Simulation summary

| crystal | symmetry | case | method | remark | result |
|---|---|---|---|---|---|
| β-Si₃N₄(0001) with Si-H and NH surface densities of 6.0 and 6.0 nm⁻² | - | reaction Si-H* + SiMe3(NMe2) → Si-SiMe3* + HNMe2 (SiMe3(NMe2) = (dimethylamino)trimethylsilane), in-plane cell area 1.50 nm², pressure of the gas 10 Pa | transition-state theory on ωB97M-V//r2SCAN+rVV10 | r2SCAN+rVV10 missed its lab check on sticking probabilities; with estimated vibrations | log k (base 10, k in s⁻¹) for the surface reaction from the adsorbed state at 250 °C -15.4 |
| otherwise H-passivated Si(110) surface | - | reaction SiH3Cl(g) → SiH3* + Cl* (dissociative adsorption) at two top atoms that surface each other across a trough (bare Si and bare Si), slab model with a 1.25 nm² lateral cell | r2SCAN+rVV10 | - | Si-Si bond length of the newly formed bond in the product 2.36 angstrom; Cl-Si bond length of the newly formed bond in the product 2.09 angstrom |
| anatase TiO₂:La,F (1 La replacing Ti, 1 F replacing O, 16-formula-unit cell) | - | Pm-symmetry configuration, lowest in energy of those found, stress σ = 0 | r2SCAN+rVV10 | not checked against measurements | average bond length dav of Ti 1.937 angstrom; effective number of neighbours coordinating titanium 5.7; average bond length dav of La 2.342 angstrom; effective number of neighbours coordinating lanthanum 5.9 |
| a 4-atom Rh cluster on a free monolayer of MoS2, with one top S in 16 missing | - | unreacted with the surface | rev-vdW-DF2 | the same calculation in r2SCAN+rVV10 missed its lab check; rests on an intact structure that is metastable against reacting with the surface | energy of the heaped or upright form less the flat-lying form -0.02 eV |
| monoclinic HfO₂ | P2₁/c, monoclinic | As_Hf center, charge -2, spin 1/2, about C1 symmetry, nucleus: O with 3 Hf at 2.04 to 2.14 Å, 3.31 Å from the atom with the most spin | r2SCAN on HSE06 geometries | this charge is never the stable one; in a test radical the isotropic part was over 25% off the all-electron value | ¹⁷O isotropic hyperfine coupling constant -15.1 MHz; anisotropic ¹⁷O hyperfine coupling constant b (A∥ = a + 2b) -3.38 MHz |
| the gas-phase reaction AsH2(vinyl) → AsH2 + vinyl | - | - | ωB97M(2)//PBE0-D3(BJ) | not checked against measurements | enthalpy of bond dissociation at 298 K 306.2 kJ mol⁻¹ |
| gaseous Cu(acac)(SMe2) | - | name: (acetylacetonato)(dimethyl sulfide)copper | binary-encounter-Bethe (BEB) theory on Hartree-Fock orbitals with an ωB97M-V threshold | not checked against measurements; its ionization threshold is unsure; Hartree-Fock's electronic state may differ from DFT's | ⟨σ_ion v⟩ for Maxwellian electrons at kT_e = 2 eV 8.8e-16 m³/s; ⟨σ_ion v⟩ for Maxwellian electrons at kT_e = 3 eV 5.3e-15 m³/s; ⟨σ_ion v⟩ for Maxwellian electrons at kT_e = 5 eV 3e-14 m³/s; ⟨σ_ion v⟩ for Maxwellian electrons at kT_e = 10 eV 1.5e-13 m³/s |
| cyclo[CH(SiCl)CHCHCHCH]* → Cp(ads) + SiCl* on the Co/Si-terminated (100) surface of CoSi | - | - | rev-vdW-DF2 | - | length of the breaking Si-C bond in the transition state 2.49 angstrom; ν‡ (magnitude of the imaginary frequency, fixed slab) 185 1/cm; net charge on the adsorbate at the saddle point (Bader partitioning) -0.36 e; E_ZPE(TS) − E_ZPE(IS) -0.04 eV |
| CHNH₂* → NH₂* + CH* step on the Si-terminated IrSi(011) surface, indexed with b < a < c | - | - | optB88-vdW//rev-vdW-DF2 | not checked against measurements | energy change of the surface reaction, each species adsorbed on its own 0.00 eV |
| (Mg, Ta)-codoped w-AlN with Mg on 25% and Ta on 12.5% of cation sites | - | σ = 0, Al₃₀Mg₁₂Ta₆N₄₈ SQS (one configuration), homogeneous P reversal, wurtzite → h-BN-like → inverted wurtzite | DFT (PBEsol) | not checked against measurements | switching barrier Eb 50.8 meV per formula unit; energy of the switched state referenced to the as-built state, dopants staying on the same sites -0.4 meV per formula unit; ½ΔP on switching, c-axis component 121.0 μC/cm² |
| W(CO)₄* on Si-terminated t-WSi₂(112) | - | - | r2SCAN+rVV10//rev-vdW-DF2 | the same calculation in rev-vdW-DF2 missed its lab check | formation energy taking W(s), CH₄(g), H₂O(g) and H₂(g) as the reference states 7.08 eV |
| 4H-CSi | - | Sb_Si center, 4H host, defect with net charge +1 on the hexagonal silicon lattice site | r2SCAN meta-GGA | - | nearest-neighbor Sb–C distance (4 C atoms) 2.06 angstrom; harmonic antimony–carbon stretch constant for the 4 closest carbon atoms 13.5 eV/Å² |
| AuCl₃Cs | Pm3̄m, cubic | DFT-r2SCAN optimised crystal structure | LAK + Boltzmann transport with a constant mean free path | the same calculation in r2SCAN missed its lab check; without dispersion, so weakly bound layers or chains may lie too far apart | single-band carrier concentration at 295 K from the absolute value of the mean RH 1.26 ×10²² cm⁻³; Hall mobility per nanometre of carrier mean free path (T = 295 K) 1.61 cm2/V·s |
| antiparallel bilayer SnS₂ sliding from AbC AcB to AbC BaC stacking | - | biaxially strained by +4%, stacking written from the bottom layer up, anion sites capitalized | rev-vdW-DF2 | not checked against measurements; sensitive to the choice of valence shells | layer-layer binding energy 17.15 meV/Å^2; sliding barrier ΔE 26.13 meV per unit cell; sliding barrier per area ΔE/A 2.064 meV/Å^2; peak shear stress between the layers 473 MPa |
| CH₃CH₂CH₂C* dissociation to CH₃CH₂CHC* + H* on the RhAl(110) surface exposing both Al and Rh | - | - | rev-vdW-DF2 | this method missed its lab check | reaction barrier measured from the adsorbed reactant 0.48 eV |
| α-As₂Te₃ | C2/m, monoclinic | In_As center, 4i Wyckoff site, 6 Te neighbours, mean distance 2.87 Å | DD-RSH-CAM | - | shortest In–Te separation, defect charge 0 2.88 angstrom; off-center distance of the In dopant, charge state 0 0.21 angstrom |
| ligand exchange [Ti(OH)₄(H₂O)₂] + C₆H₅NO₂ → [Ti(C₆H₄NO₂)(OH)₃(H₂O)] + 2 H₂O in water | - | ligand, in any protonation state: picolinate | ωB97M-V/SMD//B3LYP-D4 with no outer waters | not checked against measurements, and ωB97M-V/SMD's mean absolute error on binding constants is 8.1 log units | log_10 K (25 °C) 10.4; standard free energy of reaction (ΔG°_r, 25 °C) -59.3 kJ mol⁻¹ |
| clean TiN(100) surface | - | W(CO)6 adsorbed on a full inhibitor layer of butanethiol (bound by BuSH → C4H9S* + ½ H2; 5.6 per nm²), less one molecule per cell,, 1.78 nm² of surface per supercell | optB88-vdW//r2SCAN+rVV10 | not checked against measurements; a structure isn't fully relaxed; the reference layer relaxed to a lower form | adsorption energy of the intact molecule, negative when bound -0.63 eV |
| Si₀.₇₅Ge₀.₂₅(001) 2×1 surface with spectator H adatoms away from the reaction site, its in-plane lattice fixed to that of Si (−1.0% strain) | - | reaction Ge2H6(g) → GeH3* + GeH3* (dissociative adsorption; GeH3 goes to the Ge atom and GeH3 to the Si atom) at the two atoms of one dimer (bare Si and bare Ge), slab model with a 2.36 nm² lateral cell | RPBE//r2SCAN+rVV10 | not checked against measurements; one random arrangement of the alloy | E_ads before reaction (negative = bound) 0.21 eV; E_rxn at the most stable site found (product vs. separated reactants) -1.49 eV |
| amorphous MoO₃ surface bearing 4.1 OH groups per square nanometer, a model of the native oxide on Mo metal | - | tricarbonyl(2,3-dimethylbutadiene)ruthenium adsorbed, 1.46 nm² of surface per supercell | r2SCAN+rVV10 | not checked against measurements; an electron probably moves on adsorption; one patch of a glass that a learned potential made | adsorption energy of the intact molecule, negative when bound -0.96 eV |
| gas-phase ion-pair formation e⁻ + InMe3(PMe3) → InMe2(PMe3)⁺ + CH3⁻ + e⁻ | - | - | r2SCAN-D4//ωB97X-D3(BJ) | not checked against measurements | thermochemical threshold at 0 K 7.47 eV |
| polar orthorhombic ZrO₂ whose cation sites are 6.25% Y and 3.12% Si, with 1.56% of the O sites vacant to compensate | - | 0 GPa, Zr₂₉Y₂SiO₆₃ quasirandom supercell, single configuration | HSE06 hybrid DFT | not checked against measurements | mean electronic dielectric constant 4.55 |
| BNi₆Si₂ | P6̄2m, hexagonal | DFT-r2SCAN optimised crystal structure | HSE06 + Boltzmann transport with a constant mean free path | the same calculation in r2SCAN missed its lab check; so anisotropic that a polycrystal's value can lie far from the mean | ordinary low-field Hall coefficient RH for B ∥ a at 295 K (negative for electrons) 2.29 ×10⁻¹⁰ m³/C; low-field ordinary RH (295 K, H ∥ c) -1.78 ×10⁻¹⁰ m³/C; direction-averaged initial slope dρ_H/dB of the ordinary Hall resistivity at 295 K (negative if electron-like) 0.934 ×10⁻¹⁰ m³/C |
| N on O's site in amorphous In-Ga-Zn oxide (In:Ga:Zn = 4:1:1) | - | at an O site originally bonded to Ga at 1.85 Å, Ga at 1.87 Å, In at 2.13 Å | DD-PBE0 | a learned potential made the glass; not checked against measurements, and a related check on crystals missed; a single hole may be bound too weakly; one site in one model | donor level (+1/0) below Ec 1.40 eV; acceptor level (0/-1) below Ec 0.58 eV; donor level (+1/0) above Ev 1.46 eV; acceptor level (0/-1) above Ev 2.28 eV |